First-principles data

At the HSE06 ΔSCF on r2SCAN+rVV10 geometries level, a surface In atom (bonded to 5 O, and to Cl of the adsorbate; 1.0 Å below the adsorbate-free surface's top heavy atom; one of 2 alike) beside reacted TaCl5 (split into Cl4Ta (on In and O) and Cl (on In)) on clean bixbyite In$_{2}$O$_{3}$(111) surface (at a coverage of 0.56/nm²) (remark: its lab check passed, but had no case like this; other products may be lower) shows a XPS chemical shift of In 3d5/2 from the substrate component of 0.09 eV.